DFT results

formula & symmetry & system & theory & wavenumber below which vibrational modes carry 50% of the heat current [cm-1] & wavenumber below which vibrational modes carry 90% of the heat current [cm-1] \\
\hline
collinsite (Ca$_2$Mg(PO$_4$)$_2$·2H$_2$O) & - & T = 300 K & r2SCAN meta-GGA & 87 & 213 \\
GaSe & C2/m, no. 12 & T = 300 K & r²SCAN+rVV10 & 42 & 95 \\